We ran r²SCAN on PdCo<sub>2</sub>Fe (P4mm, #99) (remark: doubtful: it relaxed to a cell whose proportions differ from the given one's by over 8%; without LO-TO splitting) and found that its top zone-centre optical mode is 250 1/cm.